DFT results

Task: estimate the PBEsol result for Be₄SbAsN₆ (Cm, monoclinic).
Answer: hole conductivity effective mass (directional harmonic mean) 0.650 mₑ, GH 131.8 GPa, isotropic Young's modulus in the Voigt–Reuss–Hill (VRH) scheme 319.1 GPa, maximum phonon frequency at Γ (simulation cell) 790.6 1/cm, mixing energy relative to Be₂SbN₃ and Be₂AsN₃ in the Cmc21 structure 7.927 meV atom⁻¹ and Voigt-Reuss-Hill Poisson ratio ν_VRH 0.210